Calculated properties

- CrO₂F₂ in #14, electron carriers: r²SCAN with spin–orbit coupling (remark: The electrons are so heavy that they may hop rather than move in bands, which the calculation assumes) peak relaxation-time-normalized power factor at 900 K 9.1 ×10¹⁰ W/(m K² s)
- BaSc₂Bi₂S in #123: r²SCAN+rVV10 E above hull 11 meV per atom
- SrGa12O19 in P63/mmc, electrons: HSE06 hybrid DFT thermopower S with 1e+18 carriers/cm³ at 600 K -424 μV/K, thermopower S with 1e+19 carriers/cm³ at 600 K -232 μV/K, thermopower S with 1e+20 carriers/cm³ at 600 K -80 μV/K
- MnNi₂Pd₈ in #12: r2SCAN meta-GGA absolute value of the nuclear quadrupole coupling constant of nickel 10.5 MHz, highest Ni NQR frequency 5.79 MHz
- MoNiP₂ in #194: r²SCAN with spin–orbit coupling (remark: The undoped crystal's own electrons and holes change the coefficient by 10 μV/K or more up to 10²¹ per cm³ at 300 K, up to 10²¹ at 600 K and up to 10²¹ at 900 K, and the second set's often at heavier doping and lower temperature too. Those values, of which some even have their sign reversed, hang on the overlap, and on giving electrons and holes the same relaxation time. r2SCAN can close a real gap. HSE06 gives these bands no gap) intrinsic Seebeck coefficient at room temperature with DOS scattering 6 μV/K
- hexagonal GeSb₄Te₇ in #164, p-type conduction: HSE06 with spin–orbit coupling thermopower S with 1e+21 carriers/cm³ at 600 K 36 μV/K
- Cd₂Zn₂Te₃Se in #5: r²SCAN+rVV10 root-mean-square displacement of Cd along one axis at 0 K 0.047 Å, root-mean-square displacement of Zn along one axis at 0 K 0.051 Å, root-mean-square displacement of Te along one axis at 0 K 0.041 Å, root-mean-square displacement of Se along one axis at 0 K 0.044 Å
- film of Ba₀.₈Zr₀.₂O₁.₂ on InGaAs₂: r2SCAN meta-GGA (remark: a learned potential made the glass; this method failed its lab check) volumetric mass density of the gate dielectric 5.089 g cm⁻³, high-frequency dielectric constant of the insulator 3.545
- cuspidine-type La₄Ga₂O₉, p-type conduction: HSE06 hybrid DFT (remark: The holes are so heavy that they may hop rather than move in bands, which the calculation assumes) peak relaxation-time-normalized power factor at room temperature 5.2 ×10¹⁰ W/(m K² s), peak relaxation-time-normalized power factor at 600 K 6.5 ×10¹⁰ W/(m K² s), peak relaxation-time-normalized power factor at 900 K 6.6 ×10¹⁰ W/(m K² s)
- Mo₄Mn in #87: r²SCAN with spin–orbit coupling mL(Mn) with spins along the c direction 0.022 μB, orbital moment μL of Mn for spins parallel to the a axis 0.024 μB
- Ca2AuSi3 in Fmmm, 197Au Mössbauer spectrum: r2SCAN meta-GGA Au quadrupole splitting 4.03 mm/s, principal EFG component Vzz at the Au site 38.0 ×10²¹ V/m², (Vxx − Vyy)/Vzz at the Au site 0.03
- Sr₅Ge₂N₆ in #15, Ge-site Al (Al(Ge)), in equilibrium with the host's decomposition products: r²SCAN with HSE06 band edges formation energy (EF = Eg/2) 0.66 eV
- chalcopyrite CuGaSe2 in I-42d, on the r2SCAN structure: G₀W₀@r²SCAN calculated direct gap Eg^dir 1.34 eV [expt.: band gap 1.68 eV (bulk)]
- Ca₂Ni₃IrP₄ in #115, 193Ir Mössbauer spectrum: r2SCAN meta-GGA Ir quadrupole splitting -2.02 mm/s, principal EFG component Vzz at the Ir site -13.1 ×10²¹ V/m², (Vxx − Vyy)/Vzz at the Ir site 0.00
- MgFeIr₆ in #123: r²SCAN with spin–orbit coupling orbital moment μL of Fe for spins parallel to the a axis 0.059 μB, Fe orbital moment for magnetization along the b axis 0.078 μB
- PdPt₃In₄ in #146: r2SCAN meta-GGA principal EFG component Vzz at the Pt site -1.51 ×10²¹ V/m², (Vxx − Vyy)/Vzz at the Pt site 0.81